PBE0-D3(BJ)//ωB97X-D3(BJ) run on F⁻ + V channel in DEA to gaseous VF (remark: not checked against measurements; a ground state's spin is unsure) finished: thermochemical onset at 0 K = 2.70 eV
ωB97M-V/C-PCM//B3LYP-D4 run on Si–Ge bond oxidation by peracetic acid (PAA) in water for the Si(OSiH₃)₂(GeH₃)-GeH₃ cluster model of SiGe beneath its native oxide, stepwise oxidative pathway, 1 M etchant, 3 added explicit waters (remark: this method missed its lab check; the change with temperature is unreliable; ωB97M-V's barriers for Ge and SiGe are far above those from measured etch rates) finished: log10 of the Eyring rate constant per bond (s⁻¹) at 80 °C and 1 M etchant = -3.0
RPBE + a Boltzmann size-effect model run on NbRh₃ (P6₃/mmc), orientation-averaged, single crystal, diffuse surface scattering (p = 0) (remark: not checked against measurements; its bulk resistivity comes from a calculation that missed its lab check) finished: electrical resistivity at T = 295 K for a square cross-section interconnect line with 5 nm width = 31.9 micro-ohm cm, electrical resistivity at T = 295 K for a square cross-section interconnect line with 10 nm width = 22.0 micro-ohm cm, electrical resistivity at T = 295 K for a square cross-section interconnect line with 20 nm width = 16.9 micro-ohm cm, electrical resistivity at T = 295 K for a square cross-section interconnect line with 50 nm width = 13.9 micro-ohm cm
ωB97M-V/SMD//B3LYP-D4 run on first intermediate in the aqueous cleavage of the Ge-O bond of Ge(OH)3-OGeH3 (a cluster model of GeO2) by F⁻, 3 further explicit waters, etchant at 1 mol/L, associative path; at this point: adduct finished: Wiberg bond index of the Ge–O bond to the leaving group = 0.60, IAO charge on the central Ge atom = 1.74 e, IAO-derived partial atomic charge on the O being displaced = -0.94 e, Wiberg bond order (WBO) of the new germanium–fluorine bond = 0.46
a mean-field microkinetic model on r2SCAN+rVV10//rev-vdW-DF2 (worse than guessing on published processes) run on thermal ALD of Ir on Ir(211) from Ir(MeCp)(chd), then CH3OH, doses: 10 Pa for 2 s then 100 Pa for 10 s, with 5 s purges, chd: 1,3-cyclohexadiene (remark: this model missed its lab check; every site acts as a step edge in the model; the precursor already loosens a ligand as it lands; the model has no sink for the precursor's carbon, so any that stays limits growth; no growth of Ir, with solid C favoured; that may be false, as this functional puts deposition too far uphill; a gap in growth may be false, as a full layer can jam in the model) finished: net growth per cycle (GPC) of Ir at 300 °C = 0.00 atoms/nm², net growth per cycle (GPC) of Ir at 400 °C = 0.00 atoms/nm²
ωB97M-V//ωB97X-D3(BJ) run on the gas-phase dissociative ionization e⁻ + EtCHO → CH2CH2CHO⁺ (much stretched) + H + 2 e⁻, parent molecule: propanal (remark: DFT may falsely share the charge between the ion's pieces) finished: thermochemical onset at 0 K = 12.39 eV
DFT (PBEsol) run on InGaZnO4 (P2/m), Cr migration by the interstitial mechanism, with its cations ordered, path: the lowest for long-range travel along one line, charge +3 (remark: depends on the cell's size; a rival form or path lies close; not checked against measurements) finished: activation volume for migration (positive when the barrier increases with pressure) = -1.4 Å^3
HSE06-D3//r2SCAN+rVV10 run on AsEt3 adsorbed on hydroxylated α-Al2O3(0001), with 15.3 bridging OH per nm², coverage 0.73 per nm², intact (remark: not checked against measurements) finished: E_ads (negative for stable adsorption) = -0.86 eV
HISS + transition-state theory with a kT/h prefactor run on vacant O site near the interface of the HfO₂/SiO₂ stack on the (001) face of Si, 4.5 Å into the amorphous HfO2 from interface 2, the first interface of SiO2 with HfO2, total charge 0, reaction: the O vacancy + H2 → 2 H on its cations (remark: one path at one site in one model; not checked against measurements) finished: log10 of the forward rate constant (s⁻¹) from the ZPE-corrected barrier at 125 °C = 9.1, log10 of the forward rate constant (s⁻¹) from the ZPE-corrected barrier at 400 °C = 10.9, log10 k_r (s⁻¹, ZPE-corrected, T = 125 °C) = -13.9, log10 k_r (s⁻¹, ZPE-corrected, T = 400 °C) = -2.7
transition-state theory on RPBE//r2SCAN+rVV10 run on a-Si₃N₄ (4.3 F nm⁻², 4.3 NH nm⁻²), etch step (*N)SiF3 + FNO(g) → *N(NO) + SiF4(g) (FNO breaking the last Si-N back bond; once the site has reacted with 2 HF), Si site with initial Si-F bond lengths of 1.57, 1.58 and 1.58 Å and Si-N of 1.67 Å, cleavage of the 1.67 Å bond, 1.16 nm² surface cell (remark: r2SCAN+rVV10 missed its lab check on barriers; a lower path may exist; its edge-sharing tetrahedra may be unusually reactive; one patch of a glass that a learned potential made; one site of one small amorphous model; the surface is metastable, as it has a lower form) finished: log10 of the forward rate per vacant site (s⁻¹) from the gas at a reactant partial pressure of 1 Torr and 25 °C = -12.7, log10 of the forward rate per vacant site (s⁻¹) from the gas at a reactant partial pressure of 1 Torr and 250 °C = -6.9, log10 of the forward rate per vacant site (s⁻¹) from the gas at a reactant partial pressure of 1 Torr and 600 °C = -3.7
r2SCAN+rVV10 run on La₂Si₂O₇ with an amorphous structure, reaction La-O + HF → La-F + H-O of one molecule with one La-O bond, at one 2.38 Å bond picked for a low transition state, with the attacked La bonded to 6 O, and the leaving O to 1 Si and 2 La at angles of 105° and 138° to the bond, before the molecule comes (remark: a learned potential made the glass) finished: net Bader charge of the lanthanum atom under attack = 2.20 e, Bader charge q(O) of the leaving atom = -1.55 e
scalar-relativistic MP2 run on an isolated pair of neutral Fe and Br atoms, lowest electronic state found, relative to the separate atoms (remark: not checked against measurements) finished: pair interaction energy at an interatomic distance of 0.9 Å = 172.2 eV, pair interaction energy at an interatomic distance of 1 Å = 103.2 eV, pair interaction energy at an interatomic distance of 1.1 Å = 64.61 eV, pair interaction energy at an interatomic distance of 1.2 Å = 40.22 eV, pair interaction energy at an interatomic distance of 1.3 Å = 24.59 eV, pair interaction energy at an interatomic distance of 1.4 Å = 14.37 eV
r2SCAN+rVV10//rev-vdW-DF2 run on the reaction CH3NC(CH3)O* → CH3C(O)NCH2* + H* on Ru(10-15) (remark: the same calculation in rev-vdW-DF2 missed its lab check) finished: forward barrier E_a,fwd, referenced to the adsorbed reactant = 0.77 eV
ωB97M-V//ωB97X-D3(BJ) run on gaseous Hf(SMe)4, name: tetrakis(methanethiolato)hafnium finished: weight of Hf-centered 5d orbitals in the relaxed anion's excess-electron orbital = 79 %, weight of C-centered 2p orbitals in the relaxed anion's excess-electron orbital = 7 %, proportion of the added electron's orbital lying outside the occupied shells of the free atoms at the optimized anion geometry = 8 %, rms radius of the added electron's orbital at the anion equilibrium geometry = 1.9 Å
DFT (r2SCAN) run on H at an interstitial site in amorphous In-Zn oxide (In:Zn = 1:5 at. ratio), charge -1, hydroxyl O bonded to Zn at 1.96 and 2.03 Å and In at 2.46 Å, next O at 1.83 Å from H (remark: a learned potential made the glass; this method's wavenumbers just missed their lab check) finished: harmonic O–H stretch wavenumber = 3473 cm^-1, bond length d(O-H) = 0.976 Å, Bader charge of H = 0.57 e
r2SCAN-D4//ωB97X-D3(BJ) run on gas-phase dissociative ionization e⁻ + BMe2(NMe2) → BMe(NMe2) + CH3⁺ + 2 e⁻ (remark: not checked against measurements) finished: thermochemical onset at 0 K = 14.12 eV